Calculated properties

## Na2PbRh2O6 (space group C2/m)
r²SCAN results
electron density of states mass: 0.72 m_e
effective density of conduction states at 300 K: 1.5e+19 per cm³
distance to the next conduction band: 1.12 eV
hole mass: 4.2 m_e
hole density of states mass: 5.9 m_e
effective density of valence states at 300 K: 3.6e+20 per cm³

## U2PH2S (space group P-3m1)
r²SCAN results
mean interband ε2 from 800 to 2500 nm: 13

## HfTiCoNi (space group F-43m)
r²SCAN results
permittivity at 633 nm (ε1): 1.9
permittivity at 633 nm (ε2): 14

## LiAgPu2S4 (space group P2/m)
r²SCAN results
electron density of states mass: 9.1 m_e
effective density of conduction states at 300 K: 6.8e+20 per cm³
distance to the next conduction band of its spin: 0.00 eV
distance to the conduction bottom of the other spin: 1.36 eV
hole mass: 0.52 m_e
hole density of states mass: 0.78 m_e